Simulation summary

r2SCAN run on Y2Mg7Sn intermetallic (P4/mmm) finished: formation enthalpy = -0.1 eV per atom
r2SCAN run on AlZrNbO6 (P321) finished: formation enthalpy = -3.3 eV per atom
r2SCAN+rVV10 run on Na2Ba3HgPo2Te2 (R-3m) finished: formation enthalpy = -1.5 eV per atom
r2SCAN run on Ni3Cu6Ag2Au2Al6 (I4/mmm) finished: formation enthalpy = -0.3 eV per atom
r2SCAN+rVV10 run on tantalum bismuth telluride (Ta5Bi2Te2) (P4/mmm) finished: formation enthalpy = -0.2 eV per atom
rev-vdW-DF2 run on magnesium aluminum sulfide (MgAl2S4) (R-3m) finished: formation enthalpy = -1.3 eV per atom
r2SCAN run on Cs2AgSbTe4 (Fddd) finished: formation enthalpy = -0.6 eV per atom
r2SCAN run on titanium tungsten oxide (TiW2O6) (P2_1/c) finished: formation enthalpy = -2.5 eV per atom
r2SCAN+U run on Ba4Cu3O6(CO3) (R3m) finished: formation enthalpy = -2.0 eV per atom
r2SCAN run on Ti4Fe3Co intermetallic (R-3m) finished: formation enthalpy = -0.3 eV per atom
r2SCAN+rVV10 run on mercury cadmium telluride (HgCd4Te5) (R3m) finished: formation enthalpy = -0.4 eV per atom
r2SCAN run on copper molybdenum nitride (CuMoN2) (P-6m2) finished: formation enthalpy = -0.2 eV per atom
r2SCAN run on Si3N4 (C2/m) finished: formation enthalpy = -1.1 eV per atom; vs measured: Si3N4 (phase not stated): formation enthalpy = -787.8 kJ/mol (298.15 K)
r2SCAN+D4 run on Bi6MoO9Cl6 (C2/m) finished: formation enthalpy = -1.6 eV per atom
r2SCAN run on NbS2I2 (C2/m) finished: formation enthalpy = -0.8 eV per atom
r2SCAN+rVV10 run on Zn2SnSiN4 (Pna2_1) finished: formation enthalpy = -0.6 eV per atom
HSE06 run on CaCu2O4 (I41/a) finished: formation enthalpy = -1.2 eV per atom
HSE06 run on Cd2TeO5 (Cmcm) finished: formation enthalpy = -1.1 eV per atom
r2SCAN+rVV10 run on InGa3Sb3As (P3m1) finished: formation enthalpy = -0.2 eV per atom
r2SCAN run on Sc4Ta3C7 (P2/m), no spin finished: formation enthalpy = -0.8 eV per atom
r2SCAN run on manganese cobalt boride (MnCo3B4) (Pm) finished: formation enthalpy = -0.3 eV per atom
r2SCAN run on hafnium tantalum nitride (Hf4TaN5) (I4/m) finished: formation enthalpy = -1.7 eV per atom
r2SCAN run on yttrium nitride (Y13N15) (P4/mmm) finished: formation enthalpy = -1.8 eV per atom
r2SCAN+rVV10 run on CsAuIn2S4 (P-3m1) finished: formation enthalpy = -0.8 eV per atom